Simulation summary

formula	space group	system	method	remark	result
ZnHg2CdTe4	I-4	-	vdW-DF-cx	-	heat of formation -0.2 eV/atom
Ti6ZrHf2CN2	Cm	-	DFT (PBEsol)	-	electronic density of states near the Fermi level (within about 0.4 eV) 0.676 states/eV per atom; Hill shear modulus 87.65 GPa; Young's modulus (Voigt–Reuss–Hill average) 219.6 GPa; maximum zone-centre vibrational frequency of the computational cell 682.1 1/cm; ΔH_mix relative to Zr3Ti6CN2 (C2/m) and Hf3Ti6CN2 (C2/m) 1.234 meV atom⁻¹; Hill-averaged Poisson ratio 0.253
MoZrTa2P4	Pmm2	-	MACE-MPA-0 (machine-learned potential)	-	heat of formation -0.9 eV/atom
InCuC4N4	P-43m	-	DFT (r2SCAN)	-	average volume per atom 22 Å3/atom
Pb2Zn2AsP2Sb	C2	-	DFT (PBEsol)	-	average volume per atom 26 Å3/atom
Al4Co6NbTa	I4/mmm	-2.25% (001) biaxial strain, out-of-plane dimension fixed	DFT (PBEsol)	without LO-TO splitting	highest-frequency Γ mode without LO–TO splitting 443 1/cm
ZrCa6Se8	Fm-3m	(001)-plane biaxial strain: -2.25%	DFT (PBEsol)	without LO-TO splitting	highest-frequency Γ mode without LO–TO splitting 274 1/cm
Ag2RbFrTe2	P-3m1	shear strain of +3.38% between the [11-20] and [1-100] directions	HISS	-	calculated band gap E_g 1.4 eV
Zn2Cu3Sr	P6/mmm	-	DFT (r2SCAN)	-	heat of formation -0.1 eV/atom
HfNiCuIn	F-43m	-	PET-OMat-S (machine-learned potential)	-	heat of formation -0.3 eV/atom
Al4CuCoTa4	Amm2	-	PET-OMat-S (machine-learned potential)	-	heat of formation -0.2 eV/atom
Pb6S5Se	C2/m	-	DFT (PBEsol)	-	lattice parameter a 7.269 angstrom; unit-cell parameter b 12.60 angstrom; unit cell dimension c 7.271 angstrom; crystal density 7.843 g/cm3; mean distance to the closest neighbouring atom 2.944 angstrom; interaxial angle β in the conventional cell 109.5 deg
SrK2I4	C2/m	-	SCAN	doubtful	harmonic mean of the directional hole effective masses 1.923 m0
L12 ScIr3	Pm-3m	-	DFT (r2SCAN)	-	ρ(300 K) 21 μΩ-cm
Bi2Sr2O7	Imma	(010)-plane biaxial strain: -1%	hybrid DFT (HSE06)	-	calculated lowest direct bandgap 2.046 eV; strain energy 1.978 meV atom⁻¹; average of the two in-plane principal stresses (tension taken as positive) -2.121 GPa
FrRbCuAgTe2	C2/m	-	DFT (PBEsol)	-	harmonic mean of the directional hole effective masses 0.120 m0; Hill shear modulus 16.72 GPa; Young's modulus (Voigt–Reuss–Hill average) 42.20 GPa; maximum zone-centre vibrational frequency of the computational cell 168.8 1/cm; ΔH_mix relative to FrRbAg2Te2 (P-3m1) and FrRbCu2Te2 (P-3m1) 5.619 meV atom⁻¹; Hill-averaged Poisson ratio 0.262
CuAgCd	I4mm	-	r²SCAN+D3(BJ)-ATM	doubtful	⟨v_F⟩ 13.02 10⁵ m/s
HfRb2Br6	I4/m	-	DD-r²SCANH+SOC	-	calculated band gap E_g 5.7 eV
H4SnN2F2	C2/m	-	r²SCAN+D3(BJ)	without LO-TO splitting	highest-frequency Γ mode without LO–TO splitting 3505 1/cm
TiTaSi2	Pmn2_1	at the lattice parameters of ZrTiSi2	hybrid DFT (HSE06)	-	electronic density of states near the Fermi level (within about 0.2 eV) 0.416 states/eV per atom
MgZn3Ge4As8	P1	on the lattice of MgZn3Si4As8	PET-OMat-S (machine-learned potential)	without LO-TO splitting	highest-frequency Γ mode without LO–TO splitting 327 1/cm
TiBaP2S8	P-3	-	DFT (PBEsol)	-	bulk modulus B_0 37 GPa
GaIn3SeS3	Pm	-	PET-OMat-S (machine-learned potential)	-	average volume per atom 27 Å3/atom
Ge2SiC	Pmm2	(001)-plane biaxial strain: -1.5%	DFT (PBEsol)	doubtful: the k-mesh, or the interpolation on it, may be too coarse	average volume per atom 16 Å3/atom
Mg5CaP4	P-3m1	-	PBE0	-	calculated lowest direct bandgap 3.475 eV
TaN2F4	P-1	-	vdW-DF2	doubtful: the cell's symmetry or starting geometry may have kept it from a lower structure	frequency of the lowest Γ-point optical mode (negative values denote imaginary frequencies) 30.25 1/cm
CuRb3I2	Immm	(001)-plane biaxial strain: +1%	DD-RSH-CAM	-	calculated band gap E_g 3.7 eV
L12 Fe3Pt	Pm-3m	+1.2% biaxial strain in the (110) plane	DFT (PBEsol)	without LO-TO splitting	highest-frequency Γ mode without LO–TO splitting 287 1/cm
Mg2Zr2Hg	I4/mmm	-	rev-vdW-DF2	-	electronic density of states near the Fermi level (within about 0.2 eV) 0.919 states/eV per atom
BiSb3Se6	Pmn2_1	-	r²SCAN+D3(BJ)	-	average volume per atom 28 Å3/atom
PtLaGe3	I4mm	+3% axial strain in the [001] direction	hybrid DFT (HSE06)	-	average volume per atom 20 Å3/atom
Li2K2SeTe	P4mm	+2.4% axial strain in the [110] direction	DFT (r2SCAN)	-	strain energy 1.947 meV atom⁻¹; stress along the uniaxial loading direction (positive for tension) 0.934 GPa